Calculated properties

B on C's site next to Mg on Si's site in 4H-SiC (P63mc) (4H polytype, charge 0, spin 1/2, on the hexagonal site of Si and the quasi-cubic site of C, about C1 symmetry) was studied in DFT-HSE06 (remark: this charge is never the stable one), where its N↑ − N↓ summed over all B atoms equals 0.01 electrons, its N↑ − N↓ summed over all C atoms equals 0.92 electrons, its N↑ − N↓ summed over all Mg atoms equals 0.04 electrons and its N↑ − N↓ summed over all Si atoms equals 0.03 electrons. Within r2SCAN with half a core hole, an O atom (of a hydroxyl; neighbours In at 2.14 Å (which has 6 O), In at 2.25 Å (6 O), In at 2.30 Å (6 O); H at 0.989 Å; 0.99 Å from the defect) at interstitial H (charge +1; as a hydroxyl; nearest metals In at 2.4 Å, In at 2.6 Å, In at 2.7 Å, In at 2.8 Å and In at 3.1 Å) in amorphous In-Ga-Zn oxide (In:Ga:Zn = 10:1:1) (1 eV broadening, energy scale calibrated to ZnO's measured peak) (remark: such values missed their lab check; a learned potential made the glass) is found to have an oxygen K-edge photoabsorption onset (defined by σ reaching 0.25 Mb) of 533.38 eV, a center of gravity of the O K-edge absorption from 528 to 548 eV of 540.05 eV, an oxygen K-edge absorption peak energy (1st of 2 peaks) of 536.1 eV and an O K-edge absorption peak energy (2nd of 2 peaks) of 540.6 eV. Within PBEsol ΔSCF on r2SCAN+rVV10 geometries, a W atom (in F5W; bonded to 5 F, and to P of the surface) of the adsorbed product of the step WF6 → WF5* + F* on clean InP(110) surface (0.68 nm⁻² coverage) (remark: its lab check passed, but had no case like this; its calibration, in a metal, may not carry over; the product may have lower forms; less sure, as electrons probably drifted into a level that the hole pulls down; less sure for a transition metal in a compound) is found to have a W 4f7/2 core-level binding energy (CLBE, from the surface's pre-adsorption vacuum level, aligned to one measured peak) of 39.83 eV. an interstitial O atom near the interface of Al2O3 with Al0.25Ga0.75N(0001) (4.8 Å into the Al0.25Ga0.75N from interface 1, the Ga face, (0001), of Al0.25Ga0.75N against Al2O3, bonded to 2 Al + 2 Ga at charge +2, bonded to 3 Al at charge -2) was studied in DFT-HSE06 (remark: one site in one model; includes a wider rearrangement of the stack; the defect moves or rebonds away from this site; this method missed its lab check), where its 0/-2 CTL referenced to the VBM of amorphous Al2O3 equals 3.33 eV and its EC − Et (0/-2, a-Al2O3) equals 2.11 eV. An O atom (bonded to 2 In and 1 Ga at 1.87 to 2.17 Å) in amorphous phase of In-Ga-Zn-O with 1:2:1 cation stoichiometry (quenched structure 7, no defects) was studied in r2SCAN with semicore states (remark: such values missed their lab check; a learned potential made the glass), where its oxygen-17 quadrupolar coupling C_Q equals 5.96 MHz. Within DFT-r2SCAN, brittle cleavage on a (111) plane containing an interstitial fluorine layer in cubic Ir (Fm-3m) (Γ_F = 3.91 nm⁻² (1 per 4 primitive 2D cells), cell charge q = 0, cleaved between atomic planes spaced by 2.22 Å) (remark: not checked against measurements; r2SCAN probably overstates the clean faces' magnetism) is found to have a change in relaxed work of separation per F atom (bulk-to-surface segregation energy, negative if embrittling) of -6.81 eV, a relaxed (W_sep − W_sep,pure)/W_sep,pure of -84.6 % and an ideal work of separation to form two relaxed surfaces of 0.777 J m-2. Within r2SCAN+rVV10, a Nb monomer on Mg(0001) (remark: this method missed its lab check on metal adatoms) is found to have an Eb of the adatom relative to the free atom (negative = bound) of -2.622 eV. Ru(dmbd)(CO)3 adsorbed on Ru(10-15) precovered with 5.9 CO per nm² (1.69 nm² cell, dmbd: 2,3-dimethylbutadiene) was studied in r2SCAN+rVV10//rev-vdW-DF2 (remark: the same calculation in rev-vdW-DF2 missed its lab check on clean surfaces; it may split as it lands), where its adsorption energy difference from the bare surface (positive if weaker) equals 0.40 eV. Cleavage fracture on (110) planes in tetragonal Al3Zr (I4/mmm) (D023, cleavage bisecting one atomic plane between the two sides, Al-terminated both halves) was studied in DFT-r2SCAN (remark: r2SCAN probably overstates the clean faces' magnetism; this cut was chosen for its relaxed work, and a flat one may break fewer bonds), where its rigid-body separation energy E_sep at a crack opening of 1.05 Å equals 2.042 J m-2, its rigid-body separation energy E_sep at a crack opening of 1.4 Å equals 2.649 J m-2, its rigid-body separation energy E_sep at a crack opening of 1.9 Å equals 3.165 J m-2, its rigid-body separation energy E_sep at a crack opening of 2.6 Å equals 3.487 J m-2, its rigid-body separation energy E_sep at a crack opening of 3.6 Å equals 3.715 J m-2 and its ideal work of separation (rigid, fully separated) equals 3.815 J m-2. Within optB88-vdW//rev-vdW-DF2, the splitting of SiH3SiH2SiH2* into SiH2SiH2* and SiH3* on the (010) face of NiSi terminated by nickel and silicon (b the shortest axis, c the longest) (remark: not checked against measurements; an adsorbate has partly split; a pose with a barely broken bond is lower) is found to have a reaction energy with each species adsorbed separately of -0.32 eV. Ga on Zr's site next to a vacancy of O in monoclinic ZrO2 (P21/c) (charge -2, spin 1/2, on the O site with 3 Zr at a mean 2.09 Å, about C1 symmetry, nucleus: Zr with 7 O at 2.05 to 2.28 Å, 3.38 Å from the atom with the most spin) was studied in r2SCAN on HSE06 geometries (remark: not checked against measurements), where its e²qQ/h (⁹¹Zr) equals -23.9 MHz. Within DFT-PBEsol, the band of the O-H stretch of OH bonded to Ru (one mode per cell) at the reacting site after the step O-Ru(C5H5)* + H2O → O-Ru(OH)* + CpH (earlier: RuCp2 binds at O-H and loses Cp as CpH) on α-cristobalite SiO2(101) with a single-silanol density of 4.9 nm⁻² (1.6 nm² supercell) (remark: not checked against measurements; the product may have lower forms) is found to have an infrared intensity per cell for polarization perpendicular to the surface of 24 km/mol. Within transition-state theory on r2SCAN+rVV10, a Sb monomer on Mo(211) (remark: this method missed its lab check on barriers; the slab's magnetism may be an artefact; the prefactor is assumed, and may be tenfold off) is found to have a per-path rate constant for adatom exchange with a surface atom at 25 °C of 1.1e-17 s⁻¹, a per-path rate constant for adatom exchange with a surface atom at 100 °C of 8.1e-12 s⁻¹, a per-path rate constant for adatom exchange with a surface atom at 250 °C of 4e-05 s⁻¹ and a per-path rate constant for adatom exchange with a surface atom at 400 °C of 0.20 s⁻¹. W on C's site in Si2CN4 (Aea2) was studied in DFT-r2SCAN (remark: the spin is unsure), where its unpaired-spin count for q = -4 equals 0.0, its local magnetic moment on the W atom in charge state +1, within its PAW sphere equals 0.86 μB, its local magnetic moment on the W atom in charge state -1, within its PAW sphere equals 0.71 μB and its local magnetic moment on the W atom in charge state -3, within its PAW sphere equals 0.55 μB. An O atom (bonded to 1 In and 2 Ga; to 1 In and 3 Ga without the defect; 3.15 Å from the defect) at interstitial H (charge +1; as a hydroxyl; nearest metals Zn at 2.4 Å, In at 2.6 Å, Zn at 2.8 Å, Ga at 3.2 Å and Ga at 3.4 Å) in amorphous In-Ga-Zn oxide (In:Ga:Zn = 3:2:1) was studied in DFT-r2SCAN (remark: not checked against measurements; a learned potential made the glass; without the cell's charged background, about 0.2 eV higher per unit of positive charge; with the core hole its sign may differ), where its initial-state chemical shift of the O 1s binding energy from its mean in the defect-free film equals 0.58 eV and its change in the atom's initial-state O 1s binding energy on introducing the defect equals 0.00 eV. Within r2SCAN on HSE06 geometries, Nb on Al's site in α-Al2O3 (R-3c) (charge +1, spin 1/2, about C1 symmetry, nucleus: O with 3 Al at 1.86 to 2.03 Å and 1 Nb at 2.09 Å, 2.09 Å from the atom with the most spin) is found to have a ¹⁷O CQ of 2.64 MHz and a spin-up minus spin-down electron count in the atom's Voronoi cell of 0.040 electrons. A Hf_Ge-N_O pair in alpha-quartz GeO2 (P3121) (charge +1, spin 1, about C1 symmetry, nucleus: O with 1 Ge at 1.73 Å and 1 Hf at 1.92 Å, 2.82 Å from the atom with the most spin) was studied in r2SCAN on HSE06 geometries, where its ¹⁷O CQ equals -4.68 MHz and its spin-up minus spin-down electron count in the atom's Voronoi cell equals 0.028 electrons. The band of the bend of SH bonded to Ge (3 modes per cell) at the reacting site before the step S-H* + Hf(NMe2)4 → S-Hf(NMe2)3* + HNMe2 on Ge(100)-(2×1), with one SH and one H on each dimer, and every SH on the same side of the row (1.3 nm² cell) was studied in DFT-PBEsol, where its mean harmonic wavenumber weighted by IR intensity equals 696 cm^-1. Within r2SCAN with HSE06 band edges, Mn_i in zinc-blende BP (remark: a lower state may be missing; less sure for a partly filled d or f shell; a charge may not be stable) is found to have an ε(2+/+) − Ev of 0.16 eV and an Ec − ε(2+/+) of 1.80 eV. the •Si≡C3 defect near the SiO2/4H-SiC(11-20) interface (0.8 Å into the 4H-SiC from interface 1, total charge 0, reaction: Si-H + H2O → Si-OH + H2) was studied in r2SCAN+rVV10 + transition-state theory with a kT/h prefactor (remark: one path at one site in one model; more than one step, with one saddle converged; the reactants have a lower arrangement; not checked against measurements), where its base-10 logarithm of the zero-point-corrected forward rate in s⁻¹ at 125 °C equals -5.4 and its base-10 logarithm of the zero-point-corrected forward rate in s⁻¹ at 400 °C equals 2.3. Within DFT-HSE06, a gallium dangling bond back-bonded to three N atoms with an F atom added, near the interface of Si3N4 on the polar faces of Al0.25Ga0.75N (Al0.25Ga0.75N side of interface 1 with Si3N4 (Al0.25Ga0.75N(0001), metal polarity), distance 0.6 Å) (remark: one site in one model; the passivant also bonds to other atoms) is found to have a net magnetic moment (spin only) in charge state +2 of 0.00 μB, a closest-neighbor bond length of the F atom, to Si, charge state +2 of 1.669 Å and an atomic charge of F in the intrinsic atomic orbital basis, charge state +2 of -0.47 e. Within r2SCAN+rVV10, one H2O molecule in MgSiO3 in the amorphous state (guest stationary in the most stable position of one cell, its centre 2.52 Å from the nearest atom of the empty glass, nearest guest–host pair H–O at 1.73 Å) (remark: a learned potential made the glass; for the intact gas, which may also react with the glass) is found to have a 7th highest harmonic frequency of the guest (host atoms fixed) of 340 cm^-1, a 8th highest harmonic frequency of the guest (host atoms fixed) of 310 cm^-1 and a 9th highest harmonic frequency of the guest (host atoms fixed) of 130 cm^-1. Within HSE06 ΔSCF on r2SCAN geometries, an O atom (of a hydroxyl; neighbours Zn at 1.97 Å (which has 4 O), Zn at 2.00 Å (4 O), Zn at 2.38 Å (4 O); H at 0.982 Å; 0.98 Å from the defect) at interstitial H (charge +1; as a hydroxyl; nearest metals Zn at 2.3 Å, Zn at 2.4 Å, Ga at 2.8 Å, Zn at 3.1 Å and Ga at 3.2 Å) in amorphous phase of In-Ga-Zn-O with 1:1:2 cation stoichiometry (remark: a learned potential made the glass; without the cell's charged background, about 0.2 eV higher per unit of positive charge) is found to have an O 1s XPS binding energy shift vs. the mean over O atoms in the defect-free film of 1.08 eV. Within LAK, an O vacancy in a stack of monoclinic HfO2(010) between Mo(110) electrodes (4.1 Å from the electrode's outer plane at interface 2, in the monoclinic HfO2, at a site bonded to 4 Hf, 9.4×10¹³ per cm²) (remark: one site in one model; only metastable here) is found to have a number of electrons donated to the metal gate by the defect, Bader partitioning of 0.03. An O atom (bonded to 2 In and 2 Zn; 2.50 Å from the defect) at an O vacancy (charge +2; the missing O was bonded to 4 Zn; nearest metals Zn at 2.0 Å, Zn at 2.1 Å, Zn at 2.3 Å, Zn at 2.5 Å and Zn at 3.3 Å) in amorphous In-Zn mixed oxide with a molar In-to-Zn ratio of 1:5 was studied in DFT-r2SCAN (remark: such values missed their lab check; a learned potential made the glass; includes a lasting rearrangement of the glass), where its oxygen-17 quadrupolar coupling C_Q equals 3.15 MHz and its EFG asymmetry parameter η equals 0.22. A Ga atom (neighbours O at 1.81, 1.90 and 1.90 Å; nearest metal Ga at 2.93 Å; 2.23 Å from the defect) with the most spin in its sphere at an O vacancy holding one H (charge 0; as H on metal; the missing O was bonded to 1 Ga and 3 Zn; nearest metals Zn at 1.8 Å, Zn at 2.0 Å, Ga at 2.2 Å, Zn at 2.5 Å and Zn at 3.2 Å) in amorphous phase of In-Ga-Zn-O with 1:3:6 cation stoichiometry was studied in LAK on r2SCAN geometries (remark: a learned potential made the glass; this form is never the stable one in HSE06), where its s-orbital spin population in the atom's PAW sphere equals 0.117 electrons, its atomic p spin population (PAW sphere) equals 0.095 electrons and its d component of the site-projected spin magnetisation (PAW sphere) equals 0.006 electrons. one Sc atom filling a single Mo vacancy 1.5 Å beneath the Si-terminated (110) facet of Mo3Si was studied in rev-vdW-DF2, where its vertical offset of Sc above the highest atoms of the clean substrate equals -1.39 Å, its Sc offset from the lattice site equals 0.15 Å, its minimum Sc–Mo interatomic distance equals 2.47 Å, its minimum Sc–Si interatomic distance equals 2.68 Å, its QTAIM charge of Sc equals 1.16 e and its maximum host-atom displacement equals 0.10 Å. The reaction O-H* + O-Zr(C5H5)(NMe2)2* → (O)2Zr(C5H5)(NMe2)* + HNMe2 (later ligand exchange; following O-H* + ZrCp(NMe2)3 → O-Zr(C5H5)(NMe2)2* + HNMe2; the grafted Zr is bonded to one O of the surface; one surface proton has also moved) on amorphous Ta2O5 with 4.7 OH per nm² (1.27 nm² cell) was studied in r2SCAN+rVV10 (remark: one patch of a glass that a learned potential made; the starting surface has a lower form), where its d(Zr-O) of the new bond, product equals 2.13 Å. Within r2SCAN+rVV10, polar orthorhombic (Pca21) Hf0.5Zr0.5O2 with Mg on 3.12% of the cation sites and Ta on 6.25% of the cation sites (stress-free, one quasi-random Zr15Hf14Ta2MgO64 cell, uniform polarization reversal with the polar and spacer layers swapping roles) is found to have an average relative displacement of anions and cations on polarization reversal of 0.564 Å and a path-averaged Z* per anion of -1.97 e. a (111) superlattice composed of the perovskites BaTiO3 and BaSnO3 (3:1 cation-plane layering, stress-free cell, C2 symmetry, pc axes with a ≤ b ≤ c, single domain at 0 K under fixed strain) was studied in r2SCAN+rVV10 with PBEsol's Born charges and ε∞ (remark: this method missed its lab check; a very soft mode makes the permittivity uncertain normal to the layers; functionals disagree on whether it's polar; the cell is polar, so this may be a frozen ferroelectric's response), where its static relative permittivity εr (lowest principal value) equals 56.0, its median eigenvalue of the static permittivity tensor εs equals 57.9 and its largest principal static dielectric constant equals 730. planar-constrained hexagonal h-AlN with 16.7% of the cations replaced by Mg and 16.7% by Si (film constrained in plane to the (0001) net of the wurtzite phase, equibiaxial strain -2%, alloy modeled by one Al32Mg8Si8N48 SQS) was studied in DFT-r2SCAN (remark: not checked against measurements), where its relative energy (wurtzite film = 0) equals 575.5 meV per formula unit. An O atom (bonded to 1 In, 1 Ga and 2 Zn; 3.80 Å from the defect) at an O vacancy (charge +2; the missing O was bonded to 2 In and 1 Ga; nearest metals Ga at 2.3 Å, In at 2.5 Å, Zn at 2.6 Å, In at 2.9 Å and Zn at 3.2 Å) in amorphous InGaZnO4 quenched at 3 K/ps was studied in DFT-r2SCAN (remark: such values missed their lab check; a learned potential made the glass; includes a lasting rearrangement of the glass), where its oxygen-17 quadrupolar coupling C_Q equals -3.17 MHz and its EFG asymmetry parameter η equals 0.83.